Computed values

Li₄Br₃Cl (No. 221) / HSE06, on the structure from r2SCAN+rVV10, of the electrons alone, at long wavelengths / Δn (HSE06) 0.000 / HSE06 refractive index 1.779
NaSbBr₂F₂ (No. 15) / HSE06, on the structure from r2SCAN, of the electrons alone, at long wavelengths / Δn (HSE06) 0.348 / HSE06 refractive index 1.865
NaTa(BO₃)₂ (No. 148) / HSE06, on the structure from r2SCAN, of the electrons alone, at long wavelengths / Δn (HSE06) 0.234 / HSE06 refractive index 1.775
CaLaO(BO3) (Pmm2) / HSE06, on the structure from r2SCAN, of the electrons alone, at long wavelengths / Δn (HSE06) 0.121 / HSE06 refractive index 1.781
AgC₂O₂ (No. 12) / HSE06, on the structure from r2SCAN, of the electrons alone, at long wavelengths / Δn (HSE06) 0.668 / HSE06 refractive index 1.952
BeAs₂ (No. 98) / HSE06, on the structure from r2SCAN+rVV10, of the electrons alone, at long wavelengths / Δn (HSE06) 0.236 / HSE06 refractive index 3.832
Na₂BrCl₅ (No. 12) / HSE06, on the structure from r2SCAN+rVV10, of the electrons alone, at long wavelengths / Δn (HSE06) 0.821 / HSE06 refractive index 1.797
Tl3BO3 (P63/m) / HSE06, on the structure from r2SCAN, of the electrons alone, at long wavelengths / Δn (HSE06) 0.039 / HSE06 refractive index 2.277
elpasolite Cs2LiYCl6 (Fm-3m) / HSE06, on the structure from r2SCAN+rVV10, of the electrons alone, at long wavelengths / Δn (HSE06) 0.000 / HSE06 refractive index 1.680; vs experiment: refractive index 1.81 (at 305 nm)
LiTa(BO3)2 (R-3) / HSE06, on the structure from r2SCAN, of the electrons alone, at long wavelengths / Δn (HSE06) 0.202 / HSE06 refractive index 1.837
LaBr3(ClO2)2 (C2/m) / HSE06, on the structure from r2SCAN, of the electrons alone, at long wavelengths / Δn (HSE06) 0.510 / HSE06 refractive index 1.964
LiAu3Te2 (R-3m) / HSE06, on the structure from r2SCAN+rVV10, of the electrons alone, at long wavelengths / Δn (HSE06) 0.332 / HSE06 refractive index 2.810
SrCa2Cl6 (P-31m) / HSE06, on the structure from r2SCAN+rVV10, of the electrons alone, at long wavelengths / Δn (HSE06) 0.019 / HSE06 refractive index 1.609
CaBe₂Cl₆ (No. 8) / HSE06, on the structure from r2SCAN+rVV10, of the electrons alone, at long wavelengths / Δn (HSE06) 0.072 / HSE06 refractive index 1.546
K2ZnF4 (I4/mmm) / HSE06, on the structure from r2SCAN, of the electrons alone, at long wavelengths / Δn (HSE06) 0.005 / HSE06 refractive index 1.426
SrPo (No. 225) / HSE06, on the structure from r2SCAN+rVV10, of the electrons alone, at long wavelengths / Δn (HSE06) 0.000 / HSE06 refractive index 2.477